Calculated properties

hydroxylated m-ZrO2(-111) with 4.5 bridging OH/nm², MoO2Cl2 adsorbed on a full inhibitor layer of ethanol (bound by EtOH + OH* → C2H5O* + H2O; 4.5 per nm²), supercell area of 1.33 nm² by optB88-vdW//r2SCAN+rVV10 (remark: not checked against measurements; includes a rearrangement of the surface) => non-dissociative adsorption energy (negative if bound) -1.68 eV